First-principles data

amorphous indium gallium zinc oxide with an atomic ratio of In:Ga:Zn = 3:2:1, In atom (bonded to 5 O at 2.08 to 2.16 Å), defect-free, quenched sample 6 | r²SCAN with semicore states (remark: such values missed their lab check, which had only other elements; a learned potential made the glass) | ¹¹⁵In quadrupolar coupling constant C_Q: -141 MHz
β-ZrF<sub>4</sub> (-111) surface, reaction Zr* + 4 F* + 3 Ga(NMe2)3(g) → Zr vacancy + ZrF(NMe2)3(g) + 3 GaF(NMe2)2(g) at a top Zr atom (originally bonded to 6 F), 1.80 nm² cell | rev-vdW-DF2//r²SCAN+rVV10 (remark: r2SCAN+rVV10 missed its lab check on which materials etch) | overall reaction energy, normalised to the number of atoms removed: 3.35 eV
rutile TiO<sub>2</sub>, interstitial H atom adjacent to a substitutional Al impurity at the Ti site, charge +1, spin 1/2, about C1 symmetry, nucleus: O with 1 Al at 1.94 Å and 2 Ti at 2.14 to 2.16 Å, with the most spin | HSE06 | isotropic ¹⁷O HFCC: -52.9 MHz | ¹⁷O dipolar hyperfine coupling T (A∥ = a<sub>iso</sub> + 2T): -130 MHz | ¹⁷O quadrupole coupling constant: -14.1 MHz | asymmetry of the EFG tensor: 0.09 | Voronoi atomic spin population ρ: 0.875 electrons | s-projected spin magnetization within the atom's PAW sphere: 0.013 electrons
H_fcc/Ru(0001) at θ_H = 1, C atom (bonded to 3 H and N; one of 3 alike) of intact adsorbed AlH3(NMe3), coverage 0.99 per nm² | r²SCAN on r²SCAN+rVV10 geometries (remark: the hole is probably overscreened in this small cell; a charge-transfer final state, so the main line may lie higher) | Bader atomic charge q(C) in the core-hole final state, hole charge counted: -0.82 e | increase in the adsorbate's Bader electron population with the core hole (an overestimate of the charge transfer): 0.64